First-principles data

r2SCAN+U+rVV10 predicts that cubic Cs2NaVCl6 [#225] has a closest V–Cl contact distance of 2.40 Å, a closest Na–Cl contact distance of 2.73 Å and a closest Cs–Cl contact distance of 3.63 Å. r2SCAN and r2SCAN+rVV10 predicts that triclinic GeTeSe [#1] has a high-frequency dielectric constant ε∞ of 10.2, a phonon contribution to the static permittivity of 3.20, a refractive index of 3.20, a linear birefringence of 0.535, a reflectivity below the band gap of 0.274 and a clamped-ion polarisability of 16.7 Å³ per formula unit. r²SCAN predicts that orthorhombic LaIrO3 [#62] (at 600 K) has a cubic anharmonic force as a percentage of the harmonic force at classical thermal displacements of 25, a percentage share of four-phonon interactions in the scattering of heat-conducting phonons of 11 and a 100 × κC/(κP + κC) of 14. r²SCAN predicts that NaYMgWO6 [P21] (at 300 K) has a phonon frequency at which cumulative κ_lat reaches 50% of the total of 59 cm^-1 and a phonon frequency at which cumulative κ_lat reaches 90% of the total of 135 cm^-1. r²SCAN gives rhombohedral ordered Cd0.8Zn0.2O [#160] (at 300 K) a median phonon mean free path for heat conduction of 20 nm, a median speed of heat-carrying phonons of 1.9 km s⁻¹ and a median relaxation time of heat-carrying phonons of 11 ps. r2SCAN+SOC predicts that holes in hexagonal CaAgBi [#194] (remark: The undoped crystal's own electrons and holes change the coefficient by 10 μV/K or more up to 10²⁰ per cm³ at 300 K, up to 10²⁰ at 600 K and up to 10²⁰ at 900 K, and the second set's often at heavier doping and lower temperature too. Those values, of which some even have their sign reversed, hang on the overlap, and on giving electrons and holes the same relaxation time. r2SCAN can close a real gap. HSE06 gives these bands no gap) has a Seebeck coefficient at 900 K and a carrier concentration of 1e+18 cm⁻³ of -72 μV K⁻¹, a Seebeck coefficient at 900 K and a carrier concentration of 1e+19 cm⁻³ of -71 μV K⁻¹, a Seebeck coefficient at 900 K and a carrier concentration of 1e+20 cm⁻³ of -57 μV K⁻¹ and a Seebeck coefficient at 900 K and a carrier concentration of 1e+21 cm⁻³ of 41 μV K⁻¹. r²SCAN gives orthorhombic MnCoGe (at 600 K) a cubic anharmonic force as a percentage of the harmonic force at classical thermal displacements of 25, a percentage share of four-phonon interactions in the scattering of heat-conducting phonons of 11 and a 100 × κC/(κP + κC) of 12. r²SCAN predicts that CaH2P2O7 [C2/c] has an average phonon frequency of the Ca atoms of 221 cm^-1, an average phonon frequency of the H atoms of 1594 cm^-1, an average phonon frequency of the P atoms of 636 cm^-1 and an average phonon frequency of the O atoms of 511 cm^-1. r2SCAN+SOC gives electrons in IrSe2 [Pnma] (remark: The undoped crystal's own electrons and holes change the coefficient by 10 μV/K or more up to 10²¹ per cm³ at 300 K, up to 10²¹ at 600 K and up to 10²¹ at 900 K, and the second set's often at heavier doping and lower temperature too. Those values, of which some even have their sign reversed, hang on the overlap, and on giving electrons and holes the same relaxation time. r2SCAN can close a real gap. HSE06 gives these bands no gap) a Seebeck coefficient at 900 K and a carrier concentration of 1e+18 cm⁻³ of 16 μV K⁻¹, a Seebeck coefficient at 900 K and a carrier concentration of 1e+19 cm⁻³ of 15 μV K⁻¹, a Seebeck coefficient at 900 K and a carrier concentration of 1e+20 cm⁻³ of 13 μV K⁻¹ and a Seebeck coefficient at 900 K and a carrier concentration of 1e+21 cm⁻³ of -8 μV K⁻¹. r²SCAN gives monoclinic ordered Ba0.5Ca0.5HPO4 [#14] a cv at 298 K of 0.571 J g⁻¹ K⁻¹. r²SCAN predicts that huntite-type holmium aluminum borate (remark: signs depend on the cell's orientation) has a linear electro-optic coefficient r11 of -1.37 pm/V and a linear electro-optic coefficient r41 of -0.12 pm/V. r2SCAN+rVV10 gives orthorhombic Sr3AlP3 [#62] a one-dimensional r.m.s. amplitude of vibration of strontium atoms at 0 K of 0.044 Å, a one-dimensional r.m.s. amplitude of vibration of aluminum atoms at 0 K of 0.053 Å and a one-dimensional r.m.s. amplitude of vibration of phosphorus atoms at 0 K of 0.052 Å. r²SCAN predicts that zircon-type yttrium orthophosphate (at 600 K) has a median phonon mean free path for heat conduction of 20 nm, a median speed of heat-carrying phonons of 4.0 km s⁻¹ and a median relaxation time of heat-carrying phonons of 4.7 ps. HSE06+SOC gives holes in tetragonal ordered Mg0.5Hg0.5SiAs2 [#82] a Seebeck coefficient at 600 K and a carrier concentration of 1e+18 cm⁻³ of 622 μV K⁻¹, a Seebeck coefficient at 600 K and a carrier concentration of 1e+19 cm⁻³ of 428 μV K⁻¹, a Seebeck coefficient at 600 K and a carrier concentration of 1e+20 cm⁻³ of 255 μV K⁻¹ and a Seebeck coefficient at 600 K and a carrier concentration of 1e+21 cm⁻³ of 120 μV K⁻¹. r²SCAN predicts that orthorhombic BaZn2Si2O7 [#63] (at 300 K) has a wavenumber below which modes carry 50% of the heat in a polycrystal with 100 nm grains of 57 cm^-1 and a wavenumber below which modes carry 90% of the heat in a polycrystal with 100 nm grains of 159 cm^-1. r²SCAN gives hexagonal Re3N [#187] a plasma energy ħω_p along a of 5.7 eV and an ωp (E ∥ c) of 7.2 eV.